Q: What does HSE06 on r2SCAN geometries give for an O atom (bonded to 1 Ga and 2 Zn at 1.84 to 1.98 Å) in amorphous indium gallium zinc oxide with an atomic ratio of In:Ga:Zn = 1:3:6 (defect-free, melt-quenched sample 3) (remark: such values missed their lab check; a learned potential made the glass)?
A: The C_Q(¹⁷O) is 4.37 MHz.

Q: What does optB88-vdW//rev-vdW-DF2 give for SiH2F(a) → SiHF(a) + H(a) on the Ru(0001) facet (remark: not checked against measurements; a bond is so stretched that an adsorbate may be little more than its pieces)?
A: The reaction energy for separately adsorbed reactants and products is -0.17 eV.

Q: What does r2SCAN + T-matrix and Boltzmann transport give for a substitutional Ca dopant in Ge (q = -2, off-site relaxation to a geometry resembling Ca_i + neighboring vacancy, w/o free-carrier scattering) (remark: this method missed its lab check on dopants that give free carriers)?
A: The defect concentration n_d that lowers κ_L by 10% at 300 K is 3.6e+18 cm^-3 and the defect concentration n_d that lowers κ_L by 50% at 300 K is 5.8e+19 cm^-3.

Q: What does r2SCAN-D4//ωB97X-D3(BJ) give for the gas-phase dissociation SiCl3(OiPr) → SiCl2(OiPr) + Cl (remark: not checked against measurements)?
A: The BDE at 0 K is 4.69 eV.